Relaxed structures from a DFT study of the reaction B-O-H* + SiCl4 → B-O-SiCl3* + HCl (next cycle's ligand exchange; following O-H* + BCl3 → O-BCl2* + HCl and then O-BCl2* + H2O → O-BCl(OH)* + HCl and then O-BCl(OH)* + H2O → O-B(OH)2* + HCl; the grafted B is bonded to one O of the surface) on α-cristobalite SiO2(101) with 4.9 single silanols per nm²

They can include metastable forms, forms that only their symmetry keeps from distorting, and reference structures, such as a clean host or a free molecule. Many lattices were held, and may come from another functional. Learned potentials proposed many of the starting structures, and made any amorphous part.

A slab (1 B, 3 Cl, 16 H, 66 O and 33 Si atoms), relaxed in r2SCAN+rVV10 with the first 40 atoms held:
119
Lattice="12.8567 0 0 -2.0524 12.6918 0 0 0 27.5" pbc="T T F"
H 7.08 2.814 6
H 3.353 5.987 6
H -0.375 9.16 6
H 8.755 12.333 6
H 1.73 0.184 6.474
H 10.859 3.357 6.474
H 7.132 6.53 6.474
H 3.405 9.703 6.474
O 5.86 1.102 7.332
O 2.133 4.275 7.332
O 11.262 7.448 7.332
O 7.535 10.621 7.332
Si 6.589 2.542 7.355
Si 2.862 5.715 7.355
Si -0.866 8.888 7.355
Si 8.264 12.061 7.355
Si 2.254 0.294 7.843
O 9.266 0.518 7.774
Si 11.383 3.467 7.843
O 5.539 3.691 7.774
Si 7.656 6.64 7.843
O 1.812 6.864 7.774
Si 3.929 9.813 7.843
O 10.942 10.037 7.774
O 0 2.816 7.898
O 9.129 5.989 7.898
O 5.402 9.162 7.898
O 1.675 12.335 7.898
Si 5.232 0.017 8.345
O 2.383 1.84 8.29
Si 1.505 3.19 8.345
O 11.512 5.013 8.29
Si 10.634 6.363 8.345
O 7.785 8.186 8.29
Si 6.907 9.536 8.345
O 4.058 11.358 8.29
O 7.806 2.577 8.414
O 4.078 5.75 8.414
O 0.351 8.923 8.414
O 9.48 12.096 8.414
Si 1.65 8.061 8.85
Si 9.107 1.72 8.853
O 10.409 2.676 8.866
Si 5.379 4.894 8.853
O 6.681 5.85 8.864
O 2.95 9.022 8.868
Si 10.778 11.238 8.854
O -0.772 12.19 8.867
O 5.233 0.645 9.835
O 1.534 3.835 9.821
O 10.67 7.014 9.819
O 6.912 10.19 9.823
O 1.457 7.435 10.327
O 8.926 1.149 10.355
O 5.199 4.327 10.356
O 10.56 10.67 10.351
O 0.126 2.131 11.234
O 9.226 5.333 11.214
O 5.464 8.521 11.225
Si 4.591 0.427 11.298
Si 0.873 3.57 11.263
Si 10.003 6.754 11.258
Si 6.259 9.932 11.273
O 1.731 11.712 11.305
O -0.174 4.755 11.598
O 8.975 7.951 11.596
O 3.594 1.644 11.661
O 5.242 11.128 11.66
Si 9.421 1.363 11.885
Si 5.695 4.551 11.883
Si 1.942 7.647 11.856
Si 11.057 10.847 11.883
O 10.892 0.747 12.12
O 7.163 3.928 12.123
O 3.42 7.053 12.106
O -0.331 10.203 12.064
O 2.057 9.222 12.18
O 9.542 2.929 12.263
O 5.823 6.118 12.257
Si 1.21 10.578 12.338
O -1.654 12.406 12.287
O 5.774 0.448 12.403
Si 12.442 1.107 12.379
O 2.033 3.625 12.387
Si 8.709 4.307 12.365
O 11.162 6.769 12.387
Si 4.954 7.476 12.362
O 7.43 9.937 12.387
Si -0.385 5.886 12.742
O 8.367 0.591 12.837
Si 3.367 2.8 12.783
O 4.645 3.786 12.846
O 0.898 6.871 12.82
Si 8.743 9.066 12.751
O 10.017 10.06 12.841
Si 5.046 12.286 12.777
O -0.205 1.817 13.832
O 8.932 5.012 13.82
O 5.14 8.178 13.823
O 1.511 11.102 13.83
H 0.688 1.789 14.207
O 3.004 2.173 14.231
H 9.834 4.96 14.171
O -0.74 5.174 14.163
H 6.04 8.16 14.18
O 8.389 8.337 14.162
H -0.375 4.295 14.325
H 8.724 7.442 14.296
H 4.829 10.687 14.331
O 4.772 11.647 14.253
H 3.643 1.673 14.761
B 1.208 11.907 14.873
H 3.07 12.389 15.156
O -0.093 12.005 15.288
O 2.188 12.623 15.498
Cl 10.001 11.714 16.219
Si -0.967 12.306 16.606
Cl 1.099 1.595 17.031
Cl -0.225 11.281 18.183

A slab (1 B, 3 Cl, 16 H, 66 O and 33 Si atoms), relaxed in r2SCAN+rVV10 with the first 40 atoms held:
119
Lattice="12.8567 0 0 -2.0524 12.6918 0 0 0 27.5" pbc="T T F"
H 7.08 2.814 6
H 3.353 5.987 6
H -0.375 9.16 6
H 8.755 12.333 6
H 1.73 0.184 6.474
H 10.859 3.357 6.474
H 7.132 6.53 6.474
H 3.405 9.703 6.474
O 5.86 1.102 7.332
O 2.133 4.275 7.332
O 11.262 7.448 7.332
O 7.535 10.621 7.332
Si 6.589 2.542 7.355
Si 2.862 5.715 7.355
Si -0.866 8.888 7.355
Si 8.264 12.061 7.355
Si 2.254 0.294 7.843
O 9.266 0.518 7.774
Si 11.383 3.467 7.843
O 5.539 3.691 7.774
Si 7.656 6.64 7.843
O 1.812 6.864 7.774
Si 3.929 9.813 7.843
O 10.942 10.037 7.774
O 0 2.816 7.898
O 9.129 5.989 7.898
O 5.402 9.162 7.898
O 1.675 12.335 7.898
Si 5.232 0.017 8.345
O 2.383 1.84 8.29
Si 1.505 3.19 8.345
O 11.512 5.013 8.29
Si 10.634 6.363 8.345
O 7.785 8.186 8.29
Si 6.907 9.536 8.345
O 4.058 11.358 8.29
O 7.806 2.577 8.414
O 4.078 5.75 8.414
O 0.351 8.923 8.414
O 9.48 12.096 8.414
Si 10.774 11.238 8.85
Si 9.107 1.719 8.857
O 10.409 2.675 8.865
Si 5.378 4.893 8.854
O 6.681 5.847 8.866
Si 1.652 8.068 8.854
O 2.955 9.022 8.867
O -0.772 12.186 8.869
O 5.241 0.64 9.838
O 1.526 3.831 9.822
O 10.671 7.002 9.824
O 6.943 10.179 9.821
O 10.518 10.661 10.337
O 8.93 1.151 10.361
O 5.182 4.325 10.355
O 1.466 7.513 10.362
O 0.12 2.108 11.228
O 9.226 5.3 11.211
O 5.49 8.487 11.205
Si 4.6 0.382 11.296
Si 0.866 3.548 11.262
Si 9.998 6.725 11.258
Si 6.271 9.908 11.257
O 1.762 11.649 11.252
O -0.187 4.726 11.605
O 8.961 7.915 11.595
O 5.247 11.105 11.599
O 3.586 1.583 11.667
Si 9.402 1.343 11.901
Si 5.664 4.524 11.89
Si 1.929 7.681 11.905
Si 11.03 10.827 11.861
O -0.351 10.188 11.989
O 10.881 0.746 12.149
O 7.14 3.918 12.12
O 3.416 7.105 12.141
O 9.507 2.905 12.304
O 5.782 6.087 12.285
Si 1.16 10.609 12.336
O -1.679 12.379 12.282
O 5.766 0.376 12.416
Si 12.437 1.092 12.382
O 2.032 3.596 12.378
Si 8.685 4.291 12.368
O 11.152 6.742 12.393
Si 4.965 7.476 12.367
O 2.007 9.237 12.357
O 7.429 9.915 12.387
Si -0.393 5.86 12.746
Si 8.737 9.034 12.746
O 8.353 0.541 12.834
Si 3.346 2.739 12.786
O 4.625 3.732 12.843
O 0.892 6.839 12.814
O 10.016 10.023 12.835
Si 5.044 12.213 12.768
O -0.164 1.791 13.833
O 8.899 5.023 13.814
O 5.206 8.206 13.809
O 1.248 11.361 13.767
H 0.755 1.779 14.145
H 6.114 8.167 14.146
O 2.955 2.113 14.225
H 9.796 4.963 14.175
O -0.738 5.151 14.172
O 8.389 8.299 14.158
H 4.963 10.521 14.225
O 4.802 11.474 14.193
H -0.377 4.269 14.323
H 8.686 7.385 14.258
H 3.499 1.42 14.642
B 1.852 11.421 14.973
Cl -0.449 8.826 15.26
O 2.156 12.667 15.452
Cl 2.502 7.368 15.716
O 2.104 10.316 15.748
Si 1.354 8.954 16.179
H 2.631 12.648 16.288
Cl 1.065 9.009 18.183

A slab (1 B, 3 Cl, 16 H, 66 O and 33 Si atoms), relaxed in r2SCAN+rVV10 with the first 40 atoms held:
119
Lattice="12.8567 0 0 -2.0524 12.6918 0 0 0 27.5" pbc="T T F"
H 7.08 2.814 6
H 3.353 5.987 6
H -0.375 9.16 6
H 8.755 12.333 6
H 1.73 0.184 6.474
H 10.859 3.357 6.474
H 7.132 6.53 6.474
H 3.405 9.703 6.474
O 5.86 1.102 7.332
O 2.133 4.275 7.332
O 11.262 7.448 7.332
O 7.535 10.621 7.332
Si 6.589 2.542 7.355
Si 2.862 5.715 7.355
Si -0.866 8.888 7.355
Si 8.264 12.061 7.355
Si 2.254 0.294 7.843
O 9.266 0.518 7.774
Si 11.383 3.467 7.843
O 5.539 3.691 7.774
Si 7.656 6.64 7.843
O 1.812 6.864 7.774
Si 3.929 9.813 7.843
O 10.942 10.037 7.774
O 0 2.816 7.898
O 9.129 5.989 7.898
O 5.402 9.162 7.898
O 1.675 12.335 7.898
Si 5.232 0.017 8.345
O 2.383 1.84 8.29
Si 1.505 3.19 8.345
O 11.512 5.013 8.29
Si 10.634 6.363 8.345
O 7.785 8.186 8.29
Si 6.907 9.536 8.345
O 4.058 11.358 8.29
O 7.806 2.577 8.414
O 4.078 5.75 8.414
O 0.351 8.923 8.414
O 9.48 12.096 8.414
Si 1.647 8.066 8.848
Si 10.776 11.239 8.847
Si 9.107 1.719 8.857
O 10.409 2.675 8.865
Si 5.377 4.894 8.857
O 6.682 5.846 8.866
O 2.956 9.015 8.87
O -0.771 12.187 8.868
O 5.256 0.637 9.839
O 1.546 3.834 9.82
O 10.666 6.998 9.827
O 6.96 10.145 9.837
O 1.402 7.502 10.342
O 10.536 10.666 10.335
O 8.931 1.149 10.36
O 5.175 4.345 10.365
O 0.143 2.086 11.191
O 9.245 5.29 11.224
O 1.838 11.591 11.239
Si 4.638 0.342 11.3
Si 0.89 3.523 11.255
Si 10.016 6.715 11.272
O 5.543 8.451 11.258
Si 6.331 9.87 11.294
O -0.17 4.687 11.612
O 8.989 7.904 11.637
O 5.304 11.069 11.628
O 3.597 1.515 11.688
Si 11.074 10.836 11.849
Si 9.423 1.335 11.895
Si 5.662 4.508 11.904
Si 1.917 7.627 11.867
O 3.4 7.008 11.99
O -0.309 10.185 11.961
O 10.906 0.737 12.117
O 7.146 3.91 12.096
O 9.518 2.895 12.306
Si 1.209 10.561 12.317
O -1.63 12.386 12.272
O 5.808 0.346 12.415
Si 12.46 1.085 12.355
O 2.054 3.545 12.375
Si 8.688 4.279 12.37
O 5.747 6.057 12.371
O 11.187 6.715 12.389
Si 4.913 7.441 12.351
O 2.03 9.171 12.354
O 7.48 9.87 12.429
O 8.392 0.525 12.839
Si 3.362 2.685 12.79
O 4.643 3.673 12.842
Si -0.376 5.818 12.753
O 0.917 6.79 12.82
Si 8.818 9.027 12.799
O 10.068 10.054 12.834
Si 5.089 12.192 12.778
O -0.157 1.805 13.801
O 8.854 4.997 13.825
O 5.015 8.248 13.767
O 1.305 11.311 13.751
H 0.754 1.774 14.133
O 2.973 2.071 14.237
H 9.752 5.02 14.185
O -0.707 5.106 14.179
O 4.836 11.463 14.209
H -0.429 4.186 14.277
H 8.453 7.413 14.289
O 8.715 8.34 14.258
H 5.114 10.538 14.257
H 4.484 7.92 14.503
H 3.518 1.374 14.646
B 1.933 11.353 14.943
Cl -0.381 8.762 15.27
O 2.214 12.588 15.456
Cl 2.539 7.255 15.749
O 2.218 10.219 15.678
Si 1.422 8.907 16.163
H 2.723 12.558 16.272
Cl 1.177 9.004 18.167

A slab (1 B, 3 Cl, 16 H, 66 O and 33 Si atoms), relaxed in r2SCAN+rVV10 with the first 40 atoms held:
119
Lattice="12.8567 0 0 -2.0524 12.6918 0 0 0 27.5" pbc="T T F"
H 7.08 2.814 6
H 3.353 5.987 6
H -0.375 9.16 6
H 8.755 12.333 6
H 1.73 0.184 6.474
H 10.859 3.357 6.474
H 7.132 6.53 6.474
H 3.405 9.703 6.474
O 5.86 1.102 7.332
O 2.133 4.275 7.332
O 11.262 7.448 7.332
O 7.535 10.621 7.332
Si 6.589 2.542 7.355
Si 2.862 5.715 7.355
Si -0.866 8.888 7.355
Si 8.264 12.061 7.355
Si 2.254 0.294 7.843
O 9.266 0.518 7.774
Si 11.383 3.467 7.843
O 5.539 3.691 7.774
Si 7.656 6.64 7.843
O 1.812 6.864 7.774
Si 3.929 9.813 7.843
O 10.942 10.037 7.774
O 0 2.816 7.898
O 9.129 5.989 7.898
O 5.402 9.162 7.898
O 1.675 12.335 7.898
Si 5.232 0.017 8.345
O 2.383 1.84 8.29
Si 1.505 3.19 8.345
O 11.512 5.013 8.29
Si 10.634 6.363 8.345
O 7.785 8.186 8.29
Si 6.907 9.536 8.345
O 4.058 11.358 8.29
O 7.806 2.577 8.414
O 4.078 5.75 8.414
O 0.351 8.923 8.414
O 9.48 12.096 8.414
Si 10.775 11.238 8.849
Si 9.107 1.718 8.856
O 10.408 2.676 8.866
Si 5.378 4.892 8.854
O 6.681 5.848 8.866
Si 1.653 8.068 8.854
O 2.955 9.023 8.867
O -0.772 12.187 8.869
O 5.241 0.641 9.838
O 1.523 3.833 9.822
O 10.665 7.001 9.826
O 6.943 10.182 9.82
O 10.524 10.655 10.333
O 8.93 1.141 10.356
O 5.185 4.321 10.354
O 1.47 7.514 10.362
O 0.119 2.117 11.234
O 9.225 5.307 11.225
O 5.499 8.489 11.208
Si 4.604 0.388 11.299
Si 0.866 3.555 11.264
Si 9.997 6.73 11.264
Si 6.274 9.913 11.257
O 1.769 11.654 11.263
O -0.183 4.735 11.611
O 8.965 7.923 11.606
O 5.246 11.106 11.601
O 3.587 1.587 11.669
Si 9.409 1.335 11.894
Si 5.671 4.52 11.888
Si 1.94 7.683 11.903
Si 11.042 10.829 11.854
O -0.341 10.186 11.987
O 10.888 0.735 12.139
O 7.146 3.909 12.118
O 3.425 7.104 12.137
O 9.517 2.899 12.285
O 5.792 6.084 12.276
Si 1.169 10.608 12.342
O -1.663 12.382 12.264
O 5.774 0.388 12.414
Si 12.442 1.088 12.378
O 2.036 3.604 12.377
Si 8.691 4.281 12.371
O 11.156 6.753 12.394
Si 4.976 7.472 12.365
O 2.021 9.239 12.354
O 7.433 9.928 12.386
Si -0.388 5.874 12.748
Si 8.742 9.051 12.748
O 8.362 0.538 12.833
Si 3.348 2.745 12.785
O 4.63 3.734 12.842
O 0.902 6.845 12.813
O 10.026 10.035 12.833
Si 5.046 12.218 12.768
O -0.164 1.766 13.838
O 8.906 4.986 13.828
O 5.218 8.192 13.811
O 1.251 11.345 13.781
H 0.757 1.763 14.146
H 6.126 8.15 14.148
O 2.955 2.122 14.225
H 9.805 4.923 14.183
O -0.738 5.18 14.18
O 8.389 8.337 14.17
H 4.992 10.537 14.239
O 4.795 11.482 14.194
H 8.747 7.453 14.321
H -0.314 4.338 14.382
H 3.499 1.426 14.641
B 1.826 11.433 14.998
Cl -0.466 8.815 15.233
O 2.148 12.686 15.447
Cl 2.517 7.418 15.685
O 2.035 10.354 15.82
Si 1.318 8.955 16.186
H 2.597 12.681 16.297
Cl 0.999 8.923 18.185

A slab (1 B, 3 Cl, 16 H, 66 O and 33 Si atoms), relaxed in r2SCAN+rVV10 with the first 40 atoms held:
119
Lattice="12.8567 0 0 -2.0524 12.6918 0 0 0 27.5" pbc="T T F"
H 7.08 2.814 6
H 3.353 5.987 6
H -0.375 9.16 6
H 8.755 12.333 6
H 1.73 0.184 6.474
H 10.859 3.357 6.474
H 7.132 6.53 6.474
H 3.405 9.703 6.474
O 5.86 1.102 7.332
O 2.133 4.275 7.332
O 11.262 7.448 7.332
O 7.535 10.621 7.332
Si 6.589 2.542 7.355
Si 2.862 5.715 7.355
Si -0.866 8.888 7.355
Si 8.264 12.061 7.355
Si 2.254 0.294 7.843
O 9.266 0.518 7.774
Si 11.383 3.467 7.843
O 5.539 3.691 7.774
Si 7.656 6.64 7.843
O 1.812 6.864 7.774
Si 3.929 9.813 7.843
O 10.942 10.037 7.774
O 0 2.816 7.898
O 9.129 5.989 7.898
O 5.402 9.162 7.898
O 1.675 12.335 7.898
Si 5.232 0.017 8.345
O 2.383 1.84 8.29
Si 1.505 3.19 8.345
O 11.512 5.013 8.29
Si 10.634 6.363 8.345
O 7.785 8.186 8.29
Si 6.907 9.536 8.345
O 4.058 11.358 8.29
O 7.806 2.577 8.414
O 4.078 5.75 8.414
O 0.351 8.923 8.414
O 9.48 12.096 8.414
Si 1.645 8.064 8.849
Si 10.779 11.239 8.849
Si 9.108 1.72 8.855
O 10.409 2.676 8.865
Si 5.377 4.893 8.856
O 6.681 5.847 8.867
O 2.954 9.015 8.87
O -0.772 12.191 8.867
O 5.244 0.636 9.84
O 1.542 3.845 9.814
O 10.667 7.006 9.822
O 6.947 10.152 9.836
O 1.395 7.487 10.337
O 10.566 10.664 10.341
O 8.935 1.152 10.359
O 5.181 4.338 10.363
O 0.139 2.117 11.201
O 9.227 5.317 11.218
Si 4.624 0.373 11.306
Si 0.884 3.555 11.251
Si 10.007 6.738 11.265
O 5.489 8.491 11.251
Si 6.305 9.894 11.291
O 1.811 11.63 11.286
O -0.17 4.727 11.598
O 8.985 7.932 11.619
O 5.296 11.108 11.63
O 3.594 1.559 11.681
Si 9.429 1.357 11.891
Si 5.664 4.518 11.9
Si 1.915 7.632 11.86
Si 11.076 10.848 11.866
O 3.391 6.994 11.982
O -0.31 10.199 12.037
O 10.909 0.757 12.125
O 7.146 3.921 12.112
O 9.527 2.921 12.285
O 5.758 6.075 12.34
Si 4.902 7.444 12.334
O 2.052 9.184 12.298
O -1.631 12.407 12.266
O 5.803 0.391 12.414
Si 12.464 1.106 12.36
O 2.052 3.596 12.364
Si 8.691 4.298 12.365
O 11.173 6.739 12.386
O 7.456 9.884 12.425
Si 1.223 10.565 12.355
Si -0.385 5.849 12.748
O 8.391 0.563 12.841
Si 3.35 2.725 12.786
O 0.903 6.828 12.835
Si 8.797 9.046 12.789
O 10.039 10.082 12.832
Si 5.083 12.236 12.774
O 4.639 3.705 12.851
O -0.149 1.821 13.807
O 8.88 5.012 13.821
O 5.017 8.238 13.753
O 1.359 11.247 13.815
H 0.769 1.805 14.126
O 2.937 2.111 14.224
H 9.784 5.01 14.17
O -0.732 5.12 14.163
H 8.569 7.378 14.245
O 8.657 8.338 14.236
O 4.825 11.525 14.214
H -0.43 4.208 14.267
H 5.117 10.607 14.292
H 3.459 1.394 14.636
H 4.884 7.764 14.578
B 2.029 11.416 14.97
O 4.2 0.006 15.438
O 2.471 10.326 15.69
H 4.696 0.087 16.262
Cl 4.987 9.198 16.848
Si 3.119 9.939 17.102
Cl 1.974 8.551 18.005
Cl 3.257 11.586 18.301
